crystal, symmetry, theory, result
Ba4In2Te2Se5, P4/mbm, r²SCAN+rVV10, vibrational contribution to the free energy at 50 K 18 meV/atom; vibrational contribution to the free energy at 100 K 10 meV/atom; vibrational contribution to the free energy at 200 K -19 meV/atom; vibrational contribution to the free energy at 298 K -61 meV/atom; vibrational contribution to the free energy at 600 K -233 meV/atom; vibrational contribution to the free energy at 1000 K -520 meV/atom
BiCa2O6Sb, "R3, rhombohedral", r2SCAN meta-GGA, phonon cut-off frequency ν_max 667 cm^-1; zone-center wavenumber νLO of the highest longitudinal mode 662 cm^-1; average phonon wavenumber 308 cm^-1; Debye temperature from the mean phonon frequency 592 K; largest gap in the vibrational density of states (VDOS) 40 cm^-1; energy of zero-point lattice vibrations 57.4 meV/atom